When theta-Al2O3 is calculated with r²SCAN, the temperature coefficient of the valence band edge at room temperature (fixed lattice) is 0.25 meV/K, the ZPR_v at fixed lattice constants is 432 meV and the VBM renormalization at room temperature without thermal expansion is 461 meV.

We ran r²SCAN on Cu2InGaS4 in No. 82 and found that its temperature coefficient of the valence band edge at room temperature (fixed lattice) is 0.00 meV/K, its ZPR_v at fixed lattice constants is 20 meV and its VBM renormalization at room temperature without thermal expansion is 15 meV.

When Cs2PdI2Cl4 in No. 139 is calculated with r²SCAN, the temperature coefficient of the valence band edge at room temperature (fixed lattice) is 0.41 meV/K, the ZPR_v at fixed lattice constants is 53 meV and the VBM renormalization at room temperature without thermal expansion is 157 meV.

We ran r²SCAN on beta-Zr2O(PO4)2 and found that its temperature coefficient of the valence band edge at room temperature (fixed lattice) is 0.50 meV/K, its ZPR_v at fixed lattice constants is 392 meV and its VBM renormalization at room temperature without thermal expansion is 472 meV.

We ran r²SCAN on W3MoSe8 in No. 187 and found that its conduction band edge slope dE_c/dT at room temperature with fixed lattice parameters is -0.20 meV/K, its fixed-lattice zero-point renormalisation of the conduction band edge is -27 meV and its electron–phonon renormalisation of the conduction band minimum at room temperature with fixed lattice parameters is -67 meV.

We ran r²SCAN on MgZn2Te3 in No. 9 and found that its temperature coefficient of the valence band edge at room temperature (fixed lattice) is 0.21 meV/K, its ZPR_v at fixed lattice constants is 32 meV and its VBM renormalization at room temperature without thermal expansion is 81 meV.

We ran r²SCAN on Sr3(BO3)2 in No. 167 and found that its temperature coefficient of the valence band edge at room temperature (fixed lattice) is 0.70 meV/K, its ZPR_v at fixed lattice constants is 376 meV and its VBM renormalization at room temperature without thermal expansion is 503 meV.

When chalcopyrite AgAlSe2 is calculated with r²SCAN, the conduction band edge slope dE_c/dT at room temperature with fixed lattice parameters is -0.14 meV/K, the fixed-lattice zero-point renormalisation of the conduction band edge is -28 meV and the electron–phonon renormalisation of the conduction band minimum at room temperature with fixed lattice parameters is -56 meV.

When Ba2InTaO6 in Fm-3m is calculated with r²SCAN, the temperature coefficient of the valence band edge at room temperature (fixed lattice) is 0.33 meV/K, the ZPR_v at fixed lattice constants is 242 meV and the VBM renormalization at room temperature without thermal expansion is 295 meV.

We ran r²SCAN on cristobalite-like GeSe2 in I-42d and found that its conduction band edge slope dE_c/dT at room temperature with fixed lattice parameters is -0.51 meV/K, its fixed-lattice zero-point renormalisation of the conduction band edge is -70 meV and its electron–phonon renormalisation of the conduction band minimum at room temperature with fixed lattice parameters is -180 meV.

When alpha-ZnP2 in P43212 is calculated with r²SCAN, the conduction band edge slope dE_c/dT at room temperature with fixed lattice parameters is -0.19 meV/K, the fixed-lattice zero-point renormalisation of the conduction band edge is -54 meV and the electron–phonon renormalisation of the conduction band minimum at room temperature with fixed lattice parameters is -88 meV.

We ran r²SCAN on PtS in No. 131 and found that its temperature coefficient of the valence band edge at room temperature (fixed lattice) is 0.03 meV/K, its ZPR_v at fixed lattice constants is 7 meV and its VBM renormalization at room temperature without thermal expansion is 14 meV.

We ran r²SCAN on CaCu2S2 in P-3m1 and found that its temperature coefficient of the valence band edge at room temperature (fixed lattice) is 0.08 meV/K, its ZPR_v at fixed lattice constants is 35 meV and its VBM renormalization at room temperature without thermal expansion is 45 meV.

We ran r²SCAN on CuAl5Se8 in C2 and found that its conduction band edge slope dE_c/dT at room temperature with fixed lattice parameters is -0.29 meV/K, its fixed-lattice zero-point renormalisation of the conduction band edge is -52 meV and its electron–phonon renormalisation of the conduction band minimum at room temperature with fixed lattice parameters is -112 meV.

When chalcopyrite-type ZnSiP2 is calculated with r²SCAN, the conduction band edge slope dE_c/dT at room temperature with fixed lattice parameters is -0.17 meV/K, the fixed-lattice zero-point renormalisation of the conduction band edge is -39 meV and the electron–phonon renormalisation of the conduction band minimum at room temperature with fixed lattice parameters is -71 meV.

When 3R-MoSeS in No. 160 is calculated with r²SCAN, the temperature coefficient of the valence band edge at room temperature (fixed lattice) is 0.00 meV/K, the ZPR_v at fixed lattice constants is 3 meV and the VBM renormalization at room temperature without thermal expansion is 3 meV.